Within RPBE//rev-vdW-DF2, (CH3)3CNH2 adsorbed on Mo(111) (remark: the same calculation in rev-vdW-DF2 missed its lab check on binding energies) is found to have a harmonic free energy of adsorption at 10 Pa (200 °C) of 0.69 eV, a harmonic free energy of adsorption at 10 Pa (300 °C) of 0.94 eV and a harmonic free energy of adsorption at 10 Pa (400 °C) of 1.19 eV.
RuCp2 adsorbed on Ru(10-15) was studied in r²SCAN+rVV10//rev-vdW-DF2 (remark: the same calculation in rev-vdW-DF2 missed its lab check on binding energies; some starts fell apart, so it may be short-lived), where its harmonic free energy of adsorption at 10 Pa (200 °C) equals -2.71 eV, its harmonic free energy of adsorption at 10 Pa (300 °C) equals -2.45 eV and its harmonic free energy of adsorption at 10 Pa (400 °C) equals -2.19 eV.
SiCl3N(CH3)2 adsorbed on Mo/Si-terminated tetragonal MoSi2(110) was studied in r²SCAN+rVV10//rev-vdW-DF2 (remark: the same calculation in rev-vdW-DF2 missed its lab check on binding energies), where its harmonic free energy of adsorption at 10 Pa (200 °C) equals -0.11 eV, its harmonic free energy of adsorption at 10 Pa (300 °C) equals 0.18 eV and its harmonic free energy of adsorption at 10 Pa (400 °C) equals 0.46 eV.